Computed values

- LaYAl2O6 [I-42m], -3% uniaxial strain along [001]: PBEsol mean transverse strain 0.987 %
- famatinite-type Cu3AsSe4, under uniaxial strain of -0.75% in the [001] direction: PBEsol mean transverse strain 0.292 %
- Ta2CrV2N5 [P3m1], +0.5% uniaxial strain along [0001]: PBEsol mean transverse strain -0.092 %
- InGa3Se4 [P3m1], under uniaxial strain of +0.75% in the [11-20] direction: PBE+D3(BJ) mean transverse strain -0.190 %
- FeSi-type CoSi, under uniaxial strain of -1.5% in the [110] direction: PBEsol (remark: doubtful) mean transverse strain 0.452 %
- PbSn2Se3 [P-3m1], under uniaxial strain of -3% in the [0001] direction: PBEsol mean transverse strain 1.091 %
- Li7TaO6 [R3], under uniaxial strain of +3% in the [0001] direction: LDA mean transverse strain -0.826 %
- HfTiMo2CN3 [P3m1], +2.4% uniaxial strain along [1-100]: PBE mean transverse strain -0.646 %
- Hf2Ti2CN3 [R-3m], under uniaxial strain of +3% in the [0001] direction: PBE mean transverse strain -0.690 %
- TiMoSeTe3 [P3m1], under uniaxial strain of -4.5% in the [11-20] direction: rev-vdW-DF2 mean transverse strain 1.482 %
- Cd6S3SeTe2 [P3m1], -0.75% uniaxial strain along [11-20]: PBEsol mean transverse strain 0.283 %
- BaPbTiSnO6 [P42/mmc], under uniaxial strain of -0.8% in the [001] direction: PBE mean transverse strain 0.225 %
- hexagonal Rb3Sb, under uniaxial strain of -3% in the [1-100] direction: PBEsol mean transverse strain 0.880 %
- HfTi4Se10 [P-3m1], under uniaxial strain of -0.75% in the [1-100] direction: PBE+D3(BJ) mean transverse strain 0.142 %
- NiPt [R-3m], -1.2% uniaxial strain along [0001]: PBEsol mean transverse strain 0.317 %
- inverse trirutile Mn2TeO6 [P42/mnm], under uniaxial strain of -1% in the [110] direction: PBEsol mean transverse strain 0.155 %
- BaCaTi2O6 [P4/mmm], +1% uniaxial strain along [001]: PBEsol mean transverse strain -0.240 %
- Sr2ZrTiO6 [I4/m], under uniaxial strain of +0.5% in the [001] direction: r2SCAN mean transverse strain -0.144 %
- GaAlO3 [R3c], under uniaxial strain of -1% in the [0001] direction: PBE (remark: doubtful) mean transverse strain 0.202 %
- Mn3Ir [P63/mmc], under uniaxial strain of +3% in the [1-100] direction: PBE mean transverse strain -0.783 %
- Cd5S2SeTe2 [I-4m2], under uniaxial strain of -1.2% in the [001] direction: PBE mean transverse strain 0.476 %
- Pb3HgMgTe5 [R3m], under uniaxial strain of +0.8% in the [0001] direction: PBE mean transverse strain -0.272 %
- Fe2PCl [P4mm], under uniaxial strain of -1% in the [110] direction: rev-vdW-DF2 mean transverse strain 0.197 %
- LiFe2ZnAs2 [P4mm], under uniaxial strain of +1% in the [001] direction: PBE mean transverse strain -0.238 %